Computed values

## clean silicon (001) 2×1 surface under an equibiaxial in-plane strain of +3.0%, reaction SiH3CH3(g) → SiH2CH3* + H* (dissociative adsorption) at the two atoms of one dimer (bare Si and bare Si), 2.51 nm² simulation cell
r2SCAN+rVV10 results
ZPE shift of the forward reaction barrier, from the adsorbed state: -0.01 eV
zero-point vibrational energy (ZPVE) correction to the TS energy, relative to the separated reactants: 0.01 eV
zero-point energy correction to the adsorption energy before reaction: 0.02 eV
ΔZPE of reaction (separated reactants → product): 0.05 eV

## amorphous SiO2 surface with 4.1 OH nm⁻², etch step (*O)3Si(OH) + HF(g) + HF(g) → (*O)3SiF + HF(g) + H2O(g) (HF replacing OH, with a second HF as the proton's relay), starting geometry around one Si atom: Si-O bonds of 1.60, 1.63, 1.64 and 1.64 Å, in a cell of 1.45 nm²
r2SCAN+rVV10 results
remark: one patch of a glass that a learned potential made; one site of one small amorphous model; the surface is metastable, as it has a lower form
difference in zero-point energy between the transition state and the adsorbed state (TS minus adsorbed): -0.04 eV
ZPE correction to ETS (referenced to separated reactants): 0.13 eV
zero-point correction to the joint adsorption energy of both molecules before they react: 0.18 eV
ZPVE correction to ΔE_rxn (separated products relative to separated reactants): 0.02 eV

## 2×1-reconstructed Si(001) with rebonded SB steps, otherwise Cl-terminated, reaction CH3* + H* → CH4(g) (recombinative desorption) at two neighbouring rebonded atoms at a step's foot (Ge-CH3 and Ge-H), 4.73 nm² simulation cell
r2SCAN+rVV10 results
zero-point vibrational energy correction to the barrier height: -0.11 eV